Calculated properties

r²SCAN+SOC predicts that a substitutional Hf impurity at the Ti site (site 1 of 5) in trigonal titanium monoaluminide (P3m1) (1/20 substitution) (remark: doubtful: it includes the strain energy of another functional's geometry) has a substitution energy E$_{sub}$ of 0.22 eV.

rev-vdW-DF2 predicts that a substitutional K impurity at the Ba site (site 2 of 2) in trigonal Ba$_{3}$ScZr$_{2}$O$_{9}$ (P$\bar{3}$m1) (1/6 substitution) (remark: doubtful: it includes the strain energy of another functional's geometry) has a substitution energy E$_{sub}$ of 4.46 eV.